Calculated properties

With DD-RSH-CAM, we obtain for interstitial Ag in S3SeZn4 [#215] (alloy with ordered site occupancies) (remark: a lower state may be missing; a further charge may be stable; this method missed its lab check) a highest stable charge of 1 e and a lowest stable charge of -1 e.

Calculations on Pb incorporated on the Al sublattice in AlAs4In3 [#215] (alloy with ordered site occupancies) with r²SCAN+rVV10 with HSE06 band edges (remark: a further charge may be stable; this method missed its lab check) yield a highest stable charge of 1 e and a lowest stable charge of 0.00 e.

Calculations on interstitial P in boron carbide [#8] with r²SCAN with HSE06 band edges (remark: a lower state may be missing; a further charge may be stable) yield a highest stable charge of 3 e.

Calculations on Zr on Mg's site in MgZn3Se4 [P-43m] (an ordered alloy) with DD-RSH-CAM yield a highest stable charge of 2 e and a lowest stable charge of 0.00 e.

With DD-RSH-CAM, we obtain for interstitial Ag in Al7GaN8 [#8] (alloy with ordered site occupancies) (remark: a lower state may be missing; this method missed its lab check) a highest stable charge of 2 e and a lowest stable charge of -1 e.

With DD-RSH-CAM, we obtain for Si incorporated on the Bi sublattice in rhombohedral bismuth telluride (remark: a further charge may be stable; this method missed its lab check) a highest stable charge of 1 e and a lowest stable charge of -1 e.

With HSE06, we obtain for Rh incorporated on the Al sublattice in Al8As7Sb [#216] (ordered alloy, 16e Wyckoff site, mixed As3Sb1 coordination shell, average bond length 2.49 Å) a highest stable charge of 1 e and a lowest stable charge of -1 e.

With r²SCAN with HSE06 band edges, we obtain for interstitial Si in InAlP2 [P-4m2] (remark: a lower state may be missing; the guest may have taken a host atom's site; a charge may not be stable) a highest stable charge of 4 e.

With HSE06, we obtain for interstitial P in cristobalite-like germanium diselenide [#122] (remark: a lower state may be missing; a charge may not be stable; a further charge may be stable; this method missed its lab check) a highest stable charge of 3 e.

With r²SCAN+rVV10 with HSE06 band edges, we obtain for interstitial Cu in GaAlSb2 [P-4m2] (an ordered alloy) (remark: a lower state may be missing) a highest stable charge of 1 e and a lowest stable charge of 0.00 e.

With r²SCAN with HSE06 band edges, we obtain for Ni incorporated on the Ga sublattice in CuAu-ordered AlAs2Ga [#115] (alloy with ordered site occupancies) (remark: this method missed its lab check) a highest stable charge of 0.00 e.

Calculations on interstitial Li in YAG (YAG) with r²SCAN with HSE06 band edges (remark: a lower state may be missing; a further charge may be stable) yield a highest stable charge of 1 e and a lowest stable charge of 0.00 e.

Calculations on interstitial B in B1 lead sulfide with r²SCAN+rVV10 with HSE06 band edges (remark: a lower state may be missing; a further charge may be stable; this method missed its lab check) yield a highest stable charge of 3 e and a lowest stable charge of 0.00 e.

Calculations on Br on S's site in stibnite Sb2S3 [Pnma] (on the 4c site with 3 Sb neighbours at a mean 2.75 Å) with r²SCAN+rVV10 with HSE06 band edges (remark: this method missed its lab check) yield a highest stable charge of 1 e and a lowest stable charge of -1 e.

Calculations on Mg incorporated on the Al sublattice in AlAs8Ga7 [#216] (alloy with ordered site occupancies) with HSE06 (remark: not checked against measurements) yield a highest stable charge of 0.00 e and a lowest stable charge of -1 e.

With DD-RSH-CAM, we obtain for interstitial W in Al3As4In [#215] (alloy with ordered site occupancies) (remark: a lower state may be missing; a charge may not be stable; this method missed its lab check) a highest stable charge of 3 e.

With r²SCAN with HSE06 band edges, we obtain for Pt incorporated on the Zn sublattice in MgO2Zn [#26] (alloy with ordered site occupancies) a highest stable charge of 2 e.

Calculations on Rh incorporated on the Nb sublattice in B-niobium pentoxide with r²SCAN with HSE06 band edges (remark: a further charge may be stable) yield a highest stable charge of 2 e and a lowest stable charge of -2 e.

Calculations on interstitial Ti in Ge4SSe3 [#2] (alloy with ordered site occupancies) with DD-RSH-CAM (remark: a lower state may be missing; a further charge may be stable; this method missed its lab check) yield a highest stable charge of 3 e and a lowest stable charge of -1 e.

Calculations on interstitial Pt in CdMg3Te4 [#215] (alloy with ordered site occupancies) with r²SCAN+rVV10 with HSE06 band edges (remark: a lower state may be missing; a charge may not be stable) yield a highest stable charge of 2 e and a lowest stable charge of -2 e.

Calculations on Ce incorporated on the Mg sublattice in magnesium aluminate spinel [#227] with DD-RSH-CAM (remark: not checked against measurements) yield a highest stable charge of 2 e and a lowest stable charge of 0.00 e.

With HSE06, we obtain for Pb incorporated on the Ga sublattice in AlGa3P4 [#215] (alloy with ordered site occupancies) (remark: this method missed its lab check) a highest stable charge of 1 e and a lowest stable charge of -1 e.

Calculations on Sr incorporated on the Y sublattice in rhombohedral yttrium oxyfluoride [#166] with r²SCAN with HSE06 band edges (remark: a further charge may be stable; this method missed its lab check) yield a highest stable charge of 1 e and a lowest stable charge of -1 e.

Calculations on Al incorporated on the Zn sublattice in MgSe8Zn7 [#216] (ordered alloy, 24g Wyckoff site, 4-fold Se coordination, average bond length 2.46 Å) with DD-RSH-CAM (remark: this method missed its lab check) yield a highest stable charge of 1 e and a lowest stable charge of 0.00 e.

Calculations on interstitial Ni in zincblende indium antimonide with HSE06 (remark: a lower state may be missing; a further charge may be stable; this method missed its lab check) yield a highest stable charge of 1 e and a lowest stable charge of 0.00 e.

Calculations on Ca incorporated on the As sublattice in arsenic triselenide [#12] (Wyckoff letter i, multiplicity 4, bonded to 6 Se, mean bond length 2.68 Å) with DD-RSH-CAM (remark: a further charge may be stable; this method missed its lab check) yield a highest stable charge of 0.00 e and a lowest stable charge of -1 e.

With r²SCAN with HSE06 band edges, we obtain for Ba incorporated on the Dy sublattice in cubic dysprosium oxide (lattice site of multiplicity 8 and Wyckoff letter a, bonded to 6 O, bond lengths averaging 2.28 Å) (remark: this method missed its lab check) a highest stable charge of 1 e and a lowest stable charge of -1 e.

With DD-RSH-CAM, we obtain for Rh incorporated on the Al sublattice in Al3GaP4 [#215] (alloy with ordered site occupancies) (remark: a charge may not be stable) a highest stable charge of 2 e and a lowest stable charge of -2 e.

With HSE06, we obtain for interstitial Pd in ferroelectric strontium bismuth tantalate (remark: a further charge may be stable; a lower state may be missing; this method missed its lab check) a highest stable charge of 4 e and a lowest stable charge of 0.00 e.

With DD-RSH-CAM, we obtain for Ce incorporated on the Be sublattice in bromellite (beryllium oxide) (remark: not checked against measurements) a highest stable charge of 2 e.

Calculations on Ag incorporated on the Zr sublattice in antiferroelectric lead zirconate with r²SCAN with HSE06 band edges (remark: the carriers may be the host's own; a charge may not be stable) yield a highest stable charge of 1 e.

Calculations on Br incorporated on the Sb sublattice in Al4AsSb3 [#215] (alloy with ordered site occupancies) with HSE06 yield a highest stable charge of 2 e and a lowest stable charge of 0.00 e.